Simulation summary

With DFT (r2SCAN), we obtain for Cu5Ti5Ta4NbO25 (space group C2/m) a mean atomic volume of 14.3 Å³ per atom.

With DFT (r2SCAN), we obtain for MgSiO₃ (magnesium metasilicate) (space group C2/c) a shear elastic modulus of 50 GPa and a Young's modulus of 130 GPa. Experimentally, MgSiO3 (perovskite) has a shear modulus of 175 GPa (aggregate average, Brillouin spectroscopy). Experimentally, MgSiO3 (phase not stated) has a Young's modulus of 90 GPa (ceramic).

Calculations on the (010) surface of RuTaO5 (space group Pbam) with DFT (r2SCAN) yield a VBM depth below vacuum of 6.02 eV.

Calculations on the palladium zirconium oxide PdZrO₃ (space group C2) with DFT (r2SCAN) yield a heat of formation of -2.40 eV/atom.

Calculations on BaCuO₂ (barium cuprate) (space group P6/mmm) with r2SCAN+U yield a largest local moment of 0.54 μ_B, a saturation magnetic polarisation Js of 0.05 T and a lowest energy among non-FM spin configurations, referenced to FM of -97 meV per magnetic atom.

Calculations on LiCdBi (space group Pnma) with r2SCAN+D4 yield a magnetic moment per atom of 0.00 Bohr magnetons per atom.

Calculations on the yttrium copper hafnium oxide Y₂CuHfO₆ (space group P2₁/m) with DFT (r2SCAN) yield a mean atomic volume of 12.1 Å³ per atom.

With r2SCAN+rVV10, we obtain for MgZnSnSb2Te (space group P3m1) a magnetic moment per atom of 0.00 Bohr magnetons per atom.